the aqueous SiF3-OSi(OH)3 + OH⁻ reaction (Si–O cleavage, SiO2 cluster model) (1 further explicit water, etchant at 1 mol/L, a second alternative to the lowest path found, associative path) was studied in DLPNO-CCSD(T)/CBS//B3LYP-D4 plus ωB97M-V/SMD solvation (remark: this method missed its lab check; with so few waters the barrier may be far off), where its overall free-energy barrier ΔG‡ (25 °C, largest climb from the reactants or any earlier minimum) equals 102.5 kJ/mol.
the aqueous cleavage of the Si-N bond of Si(NH2)2(OH)-NHSiH3 (a cluster model of silicon nitride) by F⁻ (4 further explicit waters, etchant at 1 mol/L, associative path) was studied in r²SCAN-D4/SMD//B3LYP-D4 (remark: this method missed its lab check; ωB97M-V's Si-N barriers are far below those from measured etch rates), where its overall free-energy barrier ΔG‡ (25 °C, largest climb from the reactants or any earlier minimum) equals 47.6 kJ/mol and its log10 of the pseudo-first-order Eyring rate constant per bond in s⁻¹ at 25 °C and 1 mol/L etchant equals 4.5.
Si(OH)3-Si(SiH3)2GeH3 as a SiGe cluster model, Si-Si bond oxidized by HO2⁻(aq) (extra explicit H2O: 3, etchant: 1 mol/L, reaction type: multistep oxidation) was studied in LC-ωPBE-D3(BJ)/SMD//B3LYP-D4 (remark: this method missed its lab check), where its overall free-energy barrier ΔG‡ (25 °C, largest climb from the reactants or any earlier minimum) equals 68.4 kJ/mol and its log10 of the pseudo-first-order Eyring rate constant per bond in s⁻¹ at 25 °C and 1 mol/L etchant equals 0.8.
the aqueous reaction of water with the HfO2 model cluster Hf(OH)3-OHf(OH)3 that breaks the Hf–O bond (microsolvated by 4 additional waters, hydrolysis in pure water) was studied in PBE0-D3(BJ)/SMD//B3LYP-D4 (remark: this method missed its lab check; the metal has fewer neighbors than in many solids, so may react far more easily than its film; the metal may hold too few waters; ωB97M-V's barriers on metals are below measured ones; forms with a further bridge, which can be much lower, were left out), where its overall free-energy barrier ΔG‡ (25 °C, largest climb from the reactants or any earlier minimum) equals 59.9 kJ/mol and its decadic logarithm of the Eyring–Polanyi rate per bond in s⁻¹ at 25 °C in neat water equals 2.3.
Within r²SCAN-D4/SMD//B3LYP-D4, aqueous Sc-O scission with HF as the etching species (ScCl2(H2O)-OSc(OH)2(H2O) cluster for Sc2O3) (3 added explicit waters, c(etchant) = 1 mol/L, via initial addition of the new group to the metal) (remark: this method missed its lab check; the metal has fewer neighbors than in many solids, so may react far more easily than its film; the metal may hold too few waters; ωB97M-V's barriers on metals are below measured ones; forms with a further bridge, which can be much lower, were left out) is found to have an overall free-energy barrier ΔG‡ (25 °C, largest climb from the reactants or any earlier minimum) of 48.3 kJ/mol and a log10 of the pseudo-first-order Eyring rate constant per bond in s⁻¹ at 25 °C and 1 mol/L etchant of 4.3.
the aqueous WO2(OH)-OWO2OH + Cl⁻ reaction (W–O cleavage, WO3 cluster model) (explicit solvation by 3 extra H2O, etchant conc. 1 M, alternate mechanism to the lowest found, via initial addition of the new ligand to the metal) was studied in PBE0-D3(BJ)/SMD//B3LYP-D4 (remark: this method missed its lab check; the metal has fewer neighbors than in many solids, so may react far more easily than its film; the metal may hold too few waters; ωB97M-V's barriers on metals are below measured ones; forms with a further bridge, which can be much lower, were left out), where its overall free-energy barrier ΔG‡ (25 °C, largest climb from the reactants or any earlier minimum) equals 49.8 kJ/mol.
Within PBE0-D3(BJ)/SMD//B3LYP-D4, HF2⁻-induced rupture of the Si–Si bond in the model SiGe cluster Si(OH)3-Si(SiH3)2GeH3 in water (1 M etchant, 3 more waters treated explicitly, associative channel) (remark: this method missed its lab check) is found to have an overall free-energy barrier ΔG‡ (25 °C, largest climb from the reactants or any earlier minimum) of 44.3 kJ/mol and a log10 of the pseudo-first-order Eyring rate constant per bond in s⁻¹ at 25 °C and 1 mol/L etchant of 5.0.
the aqueous Si(NH2)3-NHBH2 + HF2⁻ reaction (Si–N cleavage, SiBN cluster model) (1 M etchant, 3 more waters treated explicitly, associative channel) was studied in ωB97M-V/C-PCM//B3LYP-D4 (remark: this method missed its lab check; probably overstates the barrier, as another protonated group would leave first; ωB97M-V's Si-N barriers are far below those from measured etch rates), where its ΔG‡ at 25 °C (maximum rise in G from the reactants or any prior on- or off-path minimum) equals 82.9 kJ/mol and its log10 of the pseudo-first-order Eyring rate constant per bond in s⁻¹ at 25 °C and 1 mol/L etchant equals -1.7.